Computed values

[LDA] Al0.75Sc0.25N (wurtzite), Zn content 2.08% and Zr content 2.08% of cation sites, zero external stress, single Al34Sc12ZrZnN48 SQS cell, concerted ferroelectric switching via layered hexagonal geometry (remark: the same calculation in r2SCAN+rVV10 missed its lab check; real films switch at far lower fields): Ec (intrinsic, max. path slope, forward) = 12.3 MV/cm, Ec,int from the path's maximum slope, backward direction = 11.5 MV/cm
[r2SCAN] iridium monosilicide (IrSi) (space group No. 62), interstitial Ga diffusion, c > a > b: Bader charge of Ga in the lowest-energy configuration = 0.63 e, m_Ga, lowest-energy state = 0 μ_B, relaxation volume in the lowest-energy state = 15.8 Å^3, shortest Ga–Si interatomic distance in the most stable configuration = 2.37 angstrom, shortest Ga–Ir interatomic distance in the most stable configuration = 2.43 angstrom
[r2SCAN on HSE06 geometries] aluminum nitride (AlN), Li-on-Al substitution paired with a Zn-on-Al substitution (LiAl–ZnAl), charge -1, spin 1, about Cs symmetry, nucleus: N with 3 Al at 1.85 to 1.86 Å and 1 Zn at 2.04 Å, 5.19 Å from the atom with the most spin (remark: in a test radical the isotropic part was over 25% off the all-electron value): a_iso(¹⁴N) = 5.06 MHz, ¹⁴N anisotropic hyperfine constant b (A∥ = a + 2b) = 2.71 MHz
[ωB97M-V/C-PCM//B3LYP-D4] acid-promoted hydrolysis of the Ge–N linkage in GeF3-NH2, a molecular model of surface-oxidised germanium nitride, by H3O⁺ in the aqueous phase, 3 added explicit waters, c(etchant) = 1 mol/L, along the associative path (remark: this method missed its lab check): maximum Gibbs energy rise from the reactants or any minimum to a later transition state at 25 °C = 111.7 kJ mol⁻¹, log10 of the Eyring rate constant per bond (s⁻¹) at 25 °C and 1 M etchant = -6.8
[r2SCAN ΔSCF] amorphous indium-zinc oxide (1:2 In:Zn), O atom (neighbours Zn at 1.97 Å (which has 4 O), Zn at 2.05 Å (4 O), Zn at 2.07 Å (5 O), In at 2.10 Å (6 O)), pristine structure from quench run 5 (remark: not checked against measurements; a learned potential made the glass): XPS chemical shift ΔEb of the O 1s level relative to its mean in the defect-free film = -0.28 eV
[HSE06 on r2SCAN+rVV10 geometries] freestanding Hf0.5Zr0.5O2 membrane with (100) faces and 6 cation layers, derived from the polar oIII polymorph (Pca2_1), polarization along the c axis, alternating Hf/Zr layers, coverage of 1 NH3 per 26 Å² on each surface (remark: not checked against measurements; the bare film is only metastable): total-energy change on adsorption per NH3 added to the pristine slab (negative if stabilizing) = -0.964 eV
[rev-vdW-DF2 on r2SCAN+rVV10 geometries] amorphous phase of TiSi2O6, one CO2 molecule, at one cell's bottleneck, in a ring of 1 Ti, 7 Si and 8 O atoms, centred 1.98 Å from the nearest atom of the undisturbed glass, closest contact C to O 2.42 Å (remark: not checked against measurements; a learned potential made the glass; for the intact gas, which may also react with the glass): activation energy for permeation, from the gas phase to the top of the easiest path through the glass = 1.24 eV, migration barrier from the lowest-energy site to the highest saddle point on the most favorable path through the glass = 1.57 eV
[r2SCAN+rVV10] adsorbate-free Co(0001), band of the N-H stretch of NH bonded to C and two Co (one mode per cell) at the reacting site after the step aniline → NHPh* + H* (aniline dissociates at a bond to H), cell area 0.8 nm² (remark: not checked against measurements; the product may have lower forms): IR intensity per cell with the field normal to the surface = 1.2 km/mol
[PBEsol on r2SCAN geometries] niobium diboride (NbB2) (space group No. 191), Os diffusion via vacancies, on the Nb sublattice, in a pair with one Nb vacancy (remark: not checked against measurements): solute–vacancy binding energy (positive = attractive) = 0.10 eV
[optB88-vdW//rev-vdW-DF2] *RuH(PF3)4 → *Ru(PF3)4 + *H on the Al/Ru-terminated RuAl(110) facet (remark: the same calculation in rev-vdW-DF2 missed its lab check; the barrier may be too low, as DFT didn't follow the whole path): ETS − EIS, with the adsorbed reactant as initial state = 0.22 eV
[PBE0-D3(BJ)/SMD//B3LYP-D4] water-induced W–O bond scission in aqueous WO2(OH)-OWO2OH (a molecular model of WO3), extra explicit H2O: 3, medium: pure water, reaction: hydrolysis (remark: this method missed its lab check; the change with temperature is unreliable; the metal has fewer neighbors than in many solids, so may react far more easily than its film; the metal may hold too few waters; ωB97M-V's barriers on metals are below measured ones; forms with a further bridge, which can be much lower, were left out): log₁₀(k_TST/s⁻¹) per bond (pure H₂O, 80 °C) = 8.8, log₁₀(k_TST/s⁻¹) per bond (pure H₂O, 160 °C) = 9.3
[r2SCAN ΔSCF on r2SCAN+rVV10 geometries] clean (101) face of TiO2 in the anatase structure, C atom (bonded to H and 2 C; one of 4 alike) of intact adsorbed benzotriazole, areal coverage of 0.86 per square nanometer (remark: its lab check passed, but had no case like this): C 1s core-level binding energy (CLBE, from the surface's pre-adsorption vacuum level, aligned to one measured peak) = 290.45 eV